symmetric Σ5 [001] tilt grain boundary on the (210) plane of CsCl-type NiAl containing P in place of Al, 1.36 solute atoms/nm² by PBEsol (remark: not checked against measurements) → segregation energy from the same sort of site in bulk NiAl (negative if bound) (most stable site) -0.91 eV